Calculated properties

compound  space group  method  total magnetic moment per atom [Bohr magnetons per atom]
AcAsO3  P21/m  r²SCAN  0.00